Computed values

| crystal | space group | case | method | remark | result |
|---|---|---|---|---|---|
| AlGaO<sub>3</sub> | R32 | Pb<sub>Al</sub> center, substitution level 1/8 | PBE+D3(BJ) | - | total magnetization of the cell 0.926 μ_B; maximum local spin moment 0.213 μ_B |
| Cl<sub>4</sub>MgZn | P-4m2 | Se<sub>Cl</sub> center (next to 2 Zn), doped with 12.5% selenium | r2SCAN | - | total magnetization of the cell 1 μ_B; maximum local spin moment 0.389 μ_B |
| S<sub>3</sub>SeSn<sub>2</sub> | P1 | Nb<sub>Sn</sub> center (site 3 of 4), substitution level 1/8 | PBE+D3(BJ) | doubtful: the moment doesn't fit the electron count, so bands are partly filled on this k-mesh | total magnetization of the cell 0.556 μ_B; maximum local spin moment 0.217 μ_B |
| InN<sub>2</sub>Sc | P3m1 | V<sub>N</sub><sup>×</sup> center (next to 1 In and 3 Sc), biaxially strained by -1% in the (0001) plane, cell of 36 atoms | PBEsol | doubtful: the moment doesn't fit the electron count, so bands are partly filled on this k-mesh | total magnetization of the cell 0.777 μ_B; maximum local spin moment 0.065 μ_B |
| Mo<sub>2</sub>S<sub>2</sub>SeTe | P3m1 | Mo<sub>Se</sub><sup>×</sup> center, 24-atom supercell | PBEsol | - | total magnetization of the cell 2 μ_B; maximum local spin moment 1.710 μ_B |
| silicon dioxide (SiO<sub>2</sub>) | P3<sub>1</sub>21 | H<sub>i</sub><sup>×</sup> center, 27-atom supercell | r2SCAN | - | total magnetization of the cell 1 μ_B; maximum local spin moment 0.077 μ_B |
| Na2Li2TeSe | R3m | neutral Na vacancy (next to 6 Li, 3 Se and 1 Te), 24-atom cell | PBE+D3(BJ) | doubtful | total magnetization of the cell 0.479 μ_B; maximum local spin moment 0.096 μ_B |
| MgZnO2 | P3m1 | neutral Zn vacancy, 36-atom cell | PBEsol | - | total magnetization of the cell 2 μ_B; maximum local spin moment 0.239 μ_B |
| Sb2Te3 | - | neutral Te vacancy (6-fold site) in a sheet, 35-atom cell | LAK | doubtful: the moment doesn't fit the electron count, so bands are partly filled on this k-mesh | total magnetization of the cell 1.5 μ_B; maximum local spin moment 0.070 μ_B |
| 4H-SiC | P63mc | neutral C interstitial, 32-atom cell | PBE | doubtful: the moment doesn't fit the electron count, so bands are partly filled on this k-mesh | total magnetization of the cell 0.873 μ_B; maximum local spin moment 0.132 μ_B |
| InKTe<sub>2</sub> | I4/mcm | K<sub>In</sub><sup>×</sup> center, 32-atom supercell | PBE+D4 | doubtful: the moment doesn't fit the electron count, so bands are partly filled on this k-mesh | total magnetization of the cell 1.727 μ_B; maximum local spin moment 0.136 μ_B |
| manganese(II) selenide (MnSe) | R-3m | V<sub>Se</sub><sup>×</sup> center, 28-atom supercell | TPSS | - | total magnetization of the cell 0.000 μ_B; maximum local spin moment 4.234 μ_B |
| MnO | R-3m | neutral Mn vacancy, 28-atom cell | PBE | - | total magnetization of the cell 3 μ_B; maximum local spin moment 4.344 μ_B |
| aluminum nitride (AlN) | - | Ge<sub>Al</sub> center, doped at 1 in 18, biaxially strained by -0.5% in the (0001) plane | HSE06+D3(BJ) | doubtful | total magnetization of the cell 0.991 μ_B |
| BiFe<sub>2</sub>LaO<sub>6</sub> | R3 | Ni<sub>Fe</sub> center (site 2 of 2), substitution level 1/6 | PBE | - | total magnetization of the cell 2.005 μ_B; maximum local spin moment 3.688 μ_B |
| LuO<sub>3</sub>Y | P3m1 | Zr<sub>Lu</sub> center (site 1 of 3), doped with 16.7% zirconium | r2SCAN | - | total magnetization of the cell 1 μ_B; maximum local spin moment 0.596 μ_B |
| In2Si2O7 | C2/m | N substituting for O (site 2 of 3), 14.3% N | PBE | - | total magnetization of the cell 1 μ_B; maximum local spin moment 0.261 μ_B |
| Ga4Se3S | P3m1 | neutral Ga vacancy (site 4 of 4), 32-atom cell | PBE+rVV10L | doubtful: the moment doesn't fit the electron count, so bands are partly filled on this k-mesh | total magnetization of the cell 0.556 μ_B; maximum local spin moment 0.042 μ_B |
| In3AlGa2P3As3 | P31m | neutral In-on-P antisite, 36-atom cell | r2SCAN | doubtful: the moment doesn't fit the electron count, so bands are partly filled on this k-mesh | total magnetization of the cell 0.750 μ_B; maximum local spin moment 0.054 μ_B |
| stannite CCoTS | - | Co<sub>Cu</sub><sup>×</sup> center, 32-atom supercell | r2SCAN | doubtful: the moment doesn't fit the electron count, so bands are partly filled on this k-mesh | total magnetization of the cell 2.222 μ_B; maximum local spin moment 2.060 μ_B |
| In<sub>8</sub>NO<sub>11</sub> | P1 | distant pair | r²SCANh+D4 | - | total magnetization of the cell 2 μ_B; maximum local spin moment 0.691 μ_B |
| AsInSr | P3m1 | Na<sub>Sr</sub> center, doped with 16.7% sodium | BLYP+D3 | doubtful | total magnetization of the cell 0.000 μ_B; maximum local spin moment 0.000 μ_B |
| cubic BaCl2 | Fm-3m | neutral Cu interstitial, 24-atom cell | PBE | - | total magnetization of the cell 1 μ_B; maximum local spin moment 0.216 μ_B |
| willemite-II silicon nitride | - | V<sub>Si</sub><sup>×</sup> center, 28-atom supercell | r2SCAN | - | total magnetization of the cell 4 μ_B; maximum local spin moment 0.268 μ_B |